Computed values

Compound & Space group & Case & Theory & Remark & Result \\
\hline
Si (silicon) & Fd$\bar{3}$m & Fe interstitial at the 90° Shockley partial dislocation, Burgers vector 1/6⟨112⟩, line along ⟨110⟩, glide plane (111), core structure: glide set, with the double-period reconstruction, one defect per 15.4 Å of line & r²SCAN & this method missed its lab check & dislocation binding energy of the defect with charge +1, positive if attractive 0.20 eV; dislocation binding energy of the defect with charge 0, positive if attractive 0.22 eV \\
Ir (iridium) & Fm$\bar{3}$m & Au solute substituting for Ir at the edge dislocation with Burgers vector 1/2⟨110⟩, 1/2⟨110⟩(111) slip system, dislocation line along ⟨112⟩, one defect every 9.4 Å along the dislocation & r2SCAN on PBEsol geometries & this method missed its lab check in other metals & segregation energy to the dislocation, sign chosen so that positive means attraction 0.97 eV \\
Ta (tantalum) & Im$\bar{3}$m & Ta-site Cu impurity at the screw dislocation (b = 1/2⟨111⟩), 1/2⟨111⟩ dislocation, line along ⟨111⟩, one defect every 8.5 Å along the dislocation & RPBE on PBEsol geometries & the same calculation in r2SCAN missed its lab check & segregation energy to the dislocation, sign chosen so that positive means attraction 0.25 eV \\
Mo (molybdenum) & Im$\bar{3}$m & Y substituting for Mo at a ⟨100⟩ edge dislocation, b = ⟨100⟩, ξ ∥ ⟨011⟩, (011) glide plane, defect repeated periodically every 8.9 Å along the line & r2SCAN on PBEsol geometries & this method missed its lab check in other metals & segregation energy to the dislocation, sign chosen so that positive means attraction 2.69 eV \\
GaN (gallium nitride) & P6$_3$mc & vacancy on the N sublattice at a threading edge dislocation (Burgers vector a), Burgers vector 1/3⟨11-20⟩, line along [0001], glide plane (1-100), core structure: 5/7 ring, one defect per 10.4 Å of line & dielectric-dependent r2SCAN hybrid on r2SCAN geometries & the same calculation in r2SCAN missed its lab check in Si & dislocation binding energy of the defect with charge +1, positive if attractive 2.75 eV \\
GaAs (gallium arsenide) & F$\bar{4}$3m & S substituting for As at the As core of a 90° Shockley partial, Burgers vector 1/6⟨112⟩, line along ⟨110⟩, glide plane (111), core structure: glide set, with the double-period reconstruction, one defect per 16.0 Å of line & r²SCAN & this method missed its lab check in Si; includes the potential of a charged line, which depends on the cell & E$_b$ to the dislocation (E$_b$ > 0 attractive), E$_F$ at midgap, q$_{core}$ = -1, q$_{bulk}$ = +1 0.79 eV; dislocation binding energy of the defect with charge +1, positive if attractive 0.09 eV \\
Ru (ruthenium) & P6$_3$/mmc & Rh_Ru at an edge ⟨a⟩ dislocation with a prismatic glide plane, slip vector 1/3⟨11-20⟩, slip plane (1$\bar{1}$00), dislocation line parallel to [0001], linear defect density 1 per 8.5 Å & RPBE on PBEsol geometries & the same calculation in r2SCAN missed its lab check in other metals & segregation energy to the dislocation, sign chosen so that positive means attraction 0.30 eV \\
SiC (silicon carbide) & P6$_3$mc & V substituting for Si at the 90° Si-core basal Shockley partial, 4H polytype, Burgers vector 1/3⟨1-100⟩, line along ⟨11-20⟩, glide plane (0001), core structure: glide set, with the double-period reconstruction, one defect per 12.3 Å of line & HSE06 on r2SCAN geometries & the same calculation in r2SCAN missed its lab check in Si & dislocation binding energy of the defect with charge 0, positive if attractive 0.86 eV; dislocation binding energy of the defect with charge +1, positive if attractive 0.42 eV; dislocation binding energy of the defect with charge -1, positive if attractive 1.08 eV \\
Au (gold) & Fm$\bar{3}$m & substitutional Nb (Au site) at the 1/2⟨110⟩ dislocation of 60° character, 1/2⟨110⟩(111) slip system, dislocation line along ⟨110⟩, one defect every 8.7 Å along the dislocation & GGA-PBEsol & the same calculation in r2SCAN missed its lab check in other metals; only the best place tried, as it's hardly bound or is repelled & segregation energy to the dislocation, sign chosen so that positive means attraction -0.07 eV \\
Co & P63/mmc & Ta on Co's site at the prismatic ⟨a⟩ edge dislocation, Burgers vector 1/3⟨11-20⟩, line along [0001], glide plane (1-100), one defect per 8.2 Å of line & RPBE & the same calculation in r2SCAN missed its lab check in other metals & segregation energy to the dislocation, sign chosen so that positive means attraction 0.98 eV \\
W (tungsten) & Im$\bar{3}$m & Os solute substituting for W at the edge dislocation with Burgers vector 1/2⟨111⟩, 1/2⟨111⟩(110) slip system, dislocation line along ⟨112⟩, one defect every 7.7 Å along the dislocation & GGA-PBEsol & the same calculation in r2SCAN missed its lab check & segregation energy to the dislocation, sign chosen so that positive means attraction 1.11 eV \\
Al (aluminum) & Fm$\bar{3}$m & H interstitial at the 60° 1/2⟨110⟩ dislocation, 1/2⟨110⟩(111) slip system, dislocation line along ⟨110⟩, one defect every 8.5 Å along the dislocation & r2SCAN on PBEsol geometries & this method missed its lab check & segregation energy to the dislocation, sign chosen so that positive means attraction 0.21 eV \\
InP & F-43m & Be on In's site at the P core of the 90° Shockley partial, Burgers vector 1/6⟨112⟩, line along ⟨110⟩, glide plane (111), core structure: glide set, with the double-period reconstruction, one defect per 16.7 Å of line & HSE06 on r2SCAN geometries & the same calculation in r2SCAN missed its lab check in Si; includes the potential of a charged line, which depends on the cell & dislocation binding energy of the defect with charge -1, positive if attractive 0.53 eV \\
Ge (germanium) & Fd$\bar{3}$m & Sn substituting for Ge at the Lomer dislocation, Burgers vector 1/2⟨110⟩, line along ⟨110⟩, glide plane (001), core structure: 5/7 ring, one defect per 16.1 Å of line & dielectric-dependent r2SCAN hybrid on r2SCAN geometries & the same calculation in r2SCAN missed its lab check in Si; an electronic state is unsure; the crystal between the cell's cores is strongly sheared & dislocation binding energy of the defect with charge 0, positive if attractive 0.69 eV \\
Cu & Fm-3m & interstitial S at the 1/2⟨110⟩ edge dislocation, Burgers vector 1/2⟨110⟩, line along ⟨112⟩, glide plane (111), one defect per 8.7 Å of line & GGA-PBEsol & the same calculation in r2SCAN missed its lab check & segregation energy to the dislocation, sign chosen so that positive means attraction 1.56 eV \\
GaP (gallium phosphide) & F$\bar{4}$3m & Zn substituting for Ga at the Ga core of a 90° Shockley partial, Burgers vector 1/6⟨112⟩, line along ⟨110⟩, glide plane (111), core structure: glide set, with the double-period reconstruction, one defect per 15.4 Å of line & HSE06 on r2SCAN geometries & the same calculation in r2SCAN missed its lab check in Si; only the best place tried, as it's hardly bound or is repelled; includes the potential of a charged line, which depends on the cell & E$_b$ to the dislocation (E$_b$ > 0 attractive), E$_F$ at midgap, q$_{core}$ = +1, q$_{bulk}$ = -1 0.14 eV \\
Ni (nickel) & Fm$\bar{3}$m & Y solute substituting for Ni at the edge dislocation with Burgers vector 1/2⟨110⟩, 1/2⟨110⟩(111) slip system, dislocation line along ⟨112⟩, one defect every 8.7 Å along the dislocation & r2SCAN on RPBE geometries & this method missed its lab check & segregation energy to the dislocation, sign chosen so that positive means attraction 1.81 eV \\
AlN (aluminum nitride) & P6$_3$mc & In_Al at a c-type screw threading dislocation, screw dislocation, b = [0001], line parallel to b, lowest-energy core configuration found, 1 defect per 10.0 Å of dislocation length & r²SCAN & this method missed its lab check in Si & dislocation binding energy of the defect with charge 0, positive if attractive 2.16 eV \\
ZnO (zinc oxide) & P6$_3$mc & N_O at a c-type screw threading dislocation, screw dislocation, b = [0001], line parallel to b, lowest-energy core configuration found, 1 defect per 10.4 Å of dislocation length & dielectric-dependent r2SCAN hybrid on r2SCAN geometries & the same calculation in r2SCAN missed its lab check in Si & E$_b$ to the dislocation (E$_b$ > 0 attractive), E$_F$ at midgap, q$_{core}$ = +2, q$_{bulk}$ = 0 1.75 eV \\